First-principles data

orthorhombic HfSc2S4 in Cmmm by r2SCAN-L → volume 19.6 Å³/atom
rhombohedral Cu3CrTeSe3 in R3m by HSE06 → volume 24.0 Å³/atom
tetragonal Zn4PdIr2 in I4/mmm by HSE06 → bulk modulus 162 GPa
orthorhombic CdAuCsSe2 in Cmme by RS-DDH → calculated band gap 3.09 eV
tetragonal In2CdSiN4 in I-42m, pressurized to 10 GPa by MACE-MPA-0 (machine-learned potential) (remark: without LO-TO splitting) → top optical phonon 787 cm-1
GaMo2C MAX phase, uniaxially strained by +1% along [1-100] by r²SCAN → lowest optical phonon at the zone centre (negative if imaginary) 81.14 cm⁻¹
trigonal SnHf2S2Se4 in P3m1, under biaxial strain of -3% in the (0001) plane by HISS → calculated band gap 0.93 eV
tetragonal AgY2Mg in P4mm by r²SCAN (remark: doubtful) → resistivity from phonons at 300 K (in the basal plane) 133.8 μΩ cm, resistivity from phonons at 300 K (along c) 223.9 μΩ cm, electron-phonon coupling constant λ 1.774, electrons' mean free path at 300 K 1.077 nm
tetragonal AuLa3N3 in P4/mmm by HSE06 → density of states within about 0.2 eV of the Fermi level 0.220 states/eV per atom
tetragonal ZnCd5O6 in P-4m2 by r2SCAN+D3(BJ) → volume 18.8 Å³/atom
tetragonal AlFeLa2O6 in I4/m, under biaxial strain of -1.5% in the (001) plane by HISS (remark: not the ground state) → net moment 0.50 μB/atom
HgSiSe in Pmn21 by r²SCAN → energy of formation 0.05 eV/atom
trigonal MgCd5S4Te2 in P3m1 by HISS → mean electron mass 0.19 m_e
β-PtO2 in Pnnm by r²SCAN → calculated smallest direct gap 1.060 eV
tetragonal SnZrBa2O6 in I4/m by mBEEF → energy of formation -3.06 eV/atom
orthorhombic NbTaAl2Se8 in Immm by SevenNet-l3i5 (machine-learned potential) → lowest optical phonon at the zone centre (negative if imaginary) -47.23 cm⁻¹
CaPtCuSi2 in I-4m2 by PET-OMat-S (machine-learned potential) → lowest optical phonon at the zone centre (negative if imaginary) 97.59 cm⁻¹
orthorhombic Lu2CsF7 in Cmmm by SevenNet-0 (machine-learned potential) → bulk modulus 70 GPa
trigonal InZn3LaBa in P3m1 by WC → volume 25.9 Å³/atom
cubic MgNa2Ba in Fm-3m by vdW-DF3-opt2 (remark: without LO-TO splitting) → top optical phonon 135 cm-1
monoclinic ZnCd2SeTe2 in Cm by r²SCAN → lowest optical phonon at the zone centre (negative if imaginary) 40.01 cm⁻¹, mean lattice thermal conductivity at 300 K 4.925 W/(m K), mean lattice thermal conductivity at 300 K with a single isotope of each element 5.004 W/(m K)
rhombohedral Ga5PAs4 in R3m by PBEsol → volume 22.1 Å³/atom
Ga2Hf2O7 in C2/m by SCAN → hole mass (harmonic mean over directions) 1.746 m_e
rhombohedral Lu3S2 in R-3m by rev-vdW-DF2 → density of states within about 0.2 eV of the Fermi level 0.747 states/eV per atom
zinc-blende SiGe in F-43m, +1% uniaxial strain along [110], other dimensions held by PBEsol → energy relative to the unstrained cell 1.044 meV/atom, uniaxial stress, positive in tension 1.586 GPa
trigonal Au2GeSTe2 in P3m1 by PBEsol (remark: without LO-TO splitting) → top optical phonon 190 cm-1
monoclinic Sn2S3Te in C2/m by rVV10 → highest zone-centre vibration of the computed cell 278.2 cm⁻¹
Cd3Zn2STe4 in Cm by PET-MAD-S 1.6 (machine-learned potential) → energy of formation -0.63 eV/atom
cubic Co4MoTa in F-43m, keeping the HfMoCo4 lattice by HSE06 → density of states within about 0.2 eV of the Fermi level 0.458 states/eV per atom, spin polarisation near the Fermi level 24.67 %, largest spin moment on one atom 1.946 μB
NbCoSi in F-43m by RPA@r2SCAN → energy of formation -0.55 eV/atom
CsLiCuAgBr4 in C2 by rSCAN (remark: doubtful: it includes the strain energy of another functional's geometry) → energy of formation -1.21 eV/atom
tetragonal Ga2AsSb in P-4m2, under biaxial strain of +1.5% in the (001) plane by r²SCAN → energy relative to the unstrained cell 3.608 meV/atom, mean in-plane stress, positive in tension 1.510 GPa